Computed values

Mg3Pd4In2 (No. 164), neutral palladium-on-indium antisite defect, 36-atom supercell by DFT-PBEsol => DOS within ~0.4 eV of EF 0.367 states/eV per atom
V2Ta3Nb2C7 (No. 160), oxygen replacing carbon (site 3 of 7), 4.76% O doping by DFT-HSE06 => DOS within ~0.4 eV of EF 0.282 states/eV per atom